PBEsol gives Al3GaN2P2 (space group Pm) (remark: doubtful) a shear modulus (Hill average) of 55.91 GPa, a Young's modulus (Hill average) of 144.6 GPa, a Poisson's ratio (Hill average) of 0.293, a Vickers hardness (empirical estimate) of 8.443 GPa, a longitudinal speed of sound in a polycrystal of 7.544 km/s and a transverse speed of sound in a polycrystal of 4.079 km/s.